{"compound": "P-6m2 TaN(10-10) on I-42d ZnSiAs2(101)", "method": "r²SCAN+rVV10", "remark": "this method failed a lab check: work of separation", "work of separation (WoS) [J/m^2]": 0.479}
{"compound": "ScPt3 (100)/bcc tungsten (110) interface, fit 3", "method": "r²SCAN+rVV10", "work of separation (WoS) [J/m^2]": 5.14, "shortest interatomic distance across the interface [Å]": 2.51, "ΔΦ (ScPt3 relative to W) [eV]": 0.254}
{"compound": "sodium oxide (111)/tungsten diselenide (0001) interface, fit 2", "method": "r²SCAN+rVV10", "work of separation (WoS) [J/m^2]": 0.326, "shortest interatomic distance across the interface [Å]": 2.94, "interface dipole [eV]": -1.15}
{"compound": "nickel monoaluminide (111)/Sr3P2O8 (0001) interface", "method": "r²SCAN+rVV10", "remark": "this method failed a lab check: work of separation", "work of separation (WoS) [J/m^2]": 0.617}
{"compound": "F-43m BeTe(110) on P4mm BaTiO3(100), fit 4", "method": "r²SCAN+rVV10", "work of separation (WoS) [J/m^2]": 0.659, "shortest interatomic distance across the interface [Å]": 1.64, "interface dipole [eV]": 1.01}
{"compound": "Ca2AsI (10-14)/indium antimonide (110) interface", "method": "r²SCAN+rVV10", "work of separation (WoS) [J/m^2]": 0.550, "shortest interatomic distance across the interface [Å]": 2.73, "interface dipole [eV]": -0.948}
{"compound": "Pmc21 ScAlN2(010) [wurtzite (10-10)] on Cmc21 BaZnF4(010)", "method": "r²SCAN+rVV10", "work of separation (WoS) [J/m^2]": 0.955, "shortest interatomic distance across the interface [Å]": 2.13, "interface dipole [eV]": 0.257}
{"compound": "bismuth (0001)/aluminum fluoride (11−20) interface", "method": "r²SCAN+rVV10", "remark": "this method failed a lab check: a work of adhesion's change between two substrates", "interfacial cleavage energy [J/m^2]": 0.230, "W_adh (upper limit 2 × metal surface energy) [J/m^2]": 0.229, "equilibrium wetting angle θeq [°]": 105}